[r2SCANh] Na3PaF8 (#139): calculated band gap = 6.1 eV
[GGA-PBEsol] orthorhombic Ba2SiO4, biaxially strained by +0.75% in the (010) plane (remark: doubtful): hole mass (harmonic mean over directions) = 3.070 m_e
[PET-OMat-S (machine-learned potential)] Ga3AlN4 (P-43m), +1% biaxial strain in the (001) plane: energy relative to the unstrained cell = 1.840 meV/atom, mean in-plane stress, positive in tension = 2.565 GPa
[MACE-MPA-0 (machine-learned potential)] Zn2GeSiN4 (#4), -1% strain applied along the [100] axis: energy relative to the unstrained cell = 0.907 meV/atom, uniaxial stress, positive in tension = -2.584 GPa
[GGA-PBEsol] La3FeAl2O9 (#123), +2% strain applied along the [001] axis: lattice constant a = 3.767 Å, lattice constant c = 11.64 Å, density = 6.741 g/cm³, mean distance to the nearest neighbour = 2.047 Å, shortest distance from Fe to its first shell of neighbours = 1.883 Å, longest distance from Fe to its first shell of neighbours = 1.979 Å
[SevenNet-l3i5 (machine-learned potential)] InAuO (P-42m) (remark: without LO-TO splitting): highest zone-center phonon = 524 cm-1
[r2SCAN meta-GGA] SnWO5 (#6) (remark: doubtful): electron effective mass = 0.67 m_e
[PBE0@PBE] ordered CdSe0.5Te0.5 (#160), biaxially strained by +3% in the (0001) plane: calculated band gap = 1.4 eV